PBEsol+U run on CuMnO3 (space group P-1) finished: strongest infrared line = 499 cm-1, strongest infrared line's intensity = 977 km/mol, total infrared intensity = 3821 km/mol, highest polar longitudinal frequency = 681 cm-1
r²SCAN and HSE06 run on Ca2Ru3O8 (space group C2/m) finished: strongest infrared line = 532 cm-1, strongest infrared line's intensity = 2044 km/mol, total infrared intensity = 12831 km/mol, highest polar longitudinal frequency = 708 cm-1
r²SCAN run on tetragonal GaCuCl4 (space group P-42c, no. 112) finished: strongest infrared line = 357 cm-1, strongest infrared line's intensity = 259 km/mol, total infrared intensity = 668 km/mol, highest polar longitudinal frequency = 382 cm-1
r²SCAN+rVV10 and r²SCAN run on orthorhombic ZnCd2Te2Se (space group Cmc21, no. 36) finished: strongest infrared line = 168 cm-1, strongest infrared line's intensity = 203 km/mol, total infrared intensity = 848 km/mol, highest polar longitudinal frequency = 223 cm-1
r²SCAN run on Zr3N4 (space group Fd-3m) finished: strongest infrared line = 469 cm-1, strongest infrared line's intensity = 7136 km/mol, total infrared intensity = 19042 km/mol, highest polar longitudinal frequency = 710 cm-1
r²SCAN run on Ba2CaO3 (space group P-3m1) finished: strongest infrared line = 145 cm-1, strongest infrared line's intensity = 2817 km/mol, total infrared intensity = 4493 km/mol, highest polar longitudinal frequency = 464 cm-1
r²SCAN+rVV10 and r²SCAN run on orthorhombic strontium selenogallate (space group Cccm, no. 66) finished: strongest infrared line = 213 cm-1, strongest infrared line's intensity = 490 km/mol, total infrared intensity = 1405 km/mol, highest polar longitudinal frequency = 282 cm-1
r²SCAN+rVV10 and r²SCAN run on monoclinic Zr2SeS3 (space group C2/m, no. 12) finished: strongest infrared line = 138 cm-1, strongest infrared line's intensity = 1407 km/mol, total infrared intensity = 4704 km/mol, highest polar longitudinal frequency = 338 cm-1
r²SCAN+U and HSE06 run on rhombohedral GaNiBi2O6 (space group R3, no. 146) finished: strongest infrared line = 297 cm-1, strongest infrared line's intensity = 2744 km/mol, total infrared intensity = 8852 km/mol, highest polar longitudinal frequency = 623 cm-1
r²SCAN run on elpasolite Cs2NaScF6 (space group Fm-3m) finished: strongest infrared line = 437 cm-1, strongest infrared line's intensity = 1371 km/mol, total infrared intensity = 2408 km/mol, highest polar longitudinal frequency = 514 cm-1
r²SCAN+rVV10 and r²SCAN run on monoclinic AlGa2Te3 (space group C2/m, no. 12) finished: strongest infrared line = 262 cm-1, strongest infrared line's intensity = 210 km/mol, total infrared intensity = 870 km/mol, highest polar longitudinal frequency = 373 cm-1
r²SCAN+U and HSE06 run on FeCaSi2O6 hedenbergite finished: strongest infrared line = 862 cm-1, strongest infrared line's intensity = 1068 km/mol, total infrared intensity = 7131 km/mol, highest polar longitudinal frequency = 1133 cm-1
r²SCAN run on MgZr(BO3)2 (space group R-3) finished: strongest infrared line = 1215 cm-1, strongest infrared line's intensity = 5765 km/mol, total infrared intensity = 10394 km/mol, highest polar longitudinal frequency = 1396 cm-1
r²SCAN run on monoclinic lanthanum pentaphosphide (space group P21/m, no. 11) finished: strongest infrared line = 462 cm-1, strongest infrared line's intensity = 203 km/mol, total infrared intensity = 1158 km/mol, highest polar longitudinal frequency = 496 cm-1
r²SCAN and HSE06 run on monoclinic PdSrF5 (space group C2/c, no. 15) finished: strongest infrared line = 564 cm-1, strongest infrared line's intensity = 594 km/mol, total infrared intensity = 1894 km/mol, highest polar longitudinal frequency = 655 cm-1
r²SCAN run on monoclinic UCdPb2O6 (space group P21/c, no. 14) finished: strongest infrared line = 468 cm-1, strongest infrared line's intensity = 1227 km/mol, total infrared intensity = 9052 km/mol, highest polar longitudinal frequency = 645 cm-1
r²SCAN+rVV10 and r²SCAN run on tetragonal Mg2SiSe4 (space group I-42m, no. 121) finished: strongest infrared line = 289 cm-1, strongest infrared line's intensity = 733 km/mol, total infrared intensity = 2132 km/mol, highest polar longitudinal frequency = 461 cm-1
r²SCAN run on HoAgSe2 (space group P212121) finished: strongest infrared line = 124 cm-1, strongest infrared line's intensity = 227 km/mol, total infrared intensity = 900 km/mol, highest polar longitudinal frequency = 208 cm-1
r²SCAN run on SiP2O7 (space group P63/m) finished: strongest infrared line = 1144 cm-1, strongest infrared line's intensity = 3455 km/mol, total infrared intensity = 9856 km/mol, highest polar longitudinal frequency = 1292 cm-1
r²SCAN run on KScS2 (space group R-3m) finished: strongest infrared line = 216 cm-1, strongest infrared line's intensity = 1743 km/mol, total infrared intensity = 2054 km/mol, highest polar longitudinal frequency = 375 cm-1
r²SCAN+rVV10 and r²SCAN run on rock-salt potassium chloride finished: strongest infrared line = 155 cm-1, strongest infrared line's intensity = 192 km/mol, total infrared intensity = 192 km/mol, highest polar longitudinal frequency = 218 cm-1 [measured: zone-centre LO phonon 214 cm⁻¹ (infrared reflectivity oscillator fit)]
r²SCAN+U and HSE06 run on rhombohedral VTiO3 (space group R3c, no. 161) finished: strongest infrared line = 437 cm-1, strongest infrared line's intensity = 1998 km/mol, total infrared intensity = 7048 km/mol, highest polar longitudinal frequency = 677 cm-1
r²SCAN+rVV10 and HSE06 run on monoclinic FeTlSe2 (space group C2/m, no. 12) finished: strongest infrared line = 246 cm-1, strongest infrared line's intensity = 166 km/mol, total infrared intensity = 447 km/mol, highest polar longitudinal frequency = 300 cm-1
r²SCAN run on arsenopyrite-type iridium pernitride finished: strongest infrared line = 848 cm-1, strongest infrared line's intensity = 198 km/mol, total infrared intensity = 588 km/mol, highest polar longitudinal frequency = 860 cm-1